## Hf₄O, (010) slab, ~14 Å thick
DFT-HSE06 results
vacuum work function: 3.4 eV